* In₂Se (space group P6₃/mmc), (0001) surface, 22.5 Å film: PET-OMat-S (machine-learned potential) surface formation energy 0.17 J/m²
* perite (PbBiO₂Cl), (110) surface, 15.3 Å film: r²SCAN surface formation energy 0.43 J/m²
* YPtAg₂ (space group I4/mmm), (100) surface, 4.0 Å film: r²SCAN surface formation energy 1.33 J/m²
* Pt₅Pd₄ (space group Immm), (010) surface, 4.1 Å film: EAM (force field) surface formation energy 2.35 J/m²
* Ca2Pd2Ag (space group Immm), (100) surface, 8.9 Å film: HSE12s+SOC (remark: doubtful: it includes the strain energy of another functional's geometry) surface formation energy 0.85 J/m²
* Ga5P4Sb (space group Cm), (010) surface, 7.9 Å film: SevenNet-0 (machine-learned potential) surface formation energy 0.59 J/m²
* CaY₃Zr₂N₆ (space group C2/m), (100) surface, 14.2 Å film: r²SCAN+rVV10+SOC (remark: doubtful: it includes the strain energy of another functional's geometry) surface formation energy 1.54 J/m²
* PbSnSSe (space group Cm), (010) surface, 12.6 Å film: vdW-DF2 (remark: doubtful: it includes the strain energy of another functional's geometry) surface formation energy 0.30 J/m²
* Pd₃Ag₈ (space group C2/m), (001) surface, 9.8 Å film: PET-OMat-S (machine-learned potential) surface formation energy 1.12 J/m²
* Fe₃PtNi₂ (space group P4/mmm), (110) surface, 5.5 Å film: HSEsol (remark: doubtful: it includes the strain energy of another functional's geometry) surface formation energy 2.32 J/m²
* Mg₈AuAl₂ (space group Immm), (001) surface, 7.1 Å film: MACE-MPA-0 (machine-learned potential) surface formation energy 0.67 J/m²
* Ag5F3Br2 (space group C2/m), (100) surface, 15.4 Å film: r²SCAN surface formation energy 0.43 J/m²